First-principles data

[r2SCAN ΔSCF on r2SCAN+rVV10 geometries] W(110) (clean surface), surface W atom (bonded to 10 W, and to C of the adsorbate; level with the adsorbate-free surface's top heavy atom; one of 2 alike) beside intact adsorbed benzaldehyde, 0.88 nm⁻² coverage (remark: its lab check passed, but had no case like this): W 4f7/2 core-level binding energy relative to E_F (calibrated against one experimental peak) = 31.19 eV, W 4f7/2 core-level shift with respect to the substrate line = -0.20 eV, initial-state contribution to the W 4f7/2 core-level shift relative to the substrate peak = -0.03 eV, W 4f7/2 XPS shift due to final-state effects, measured from the substrate's own peak = -0.17 eV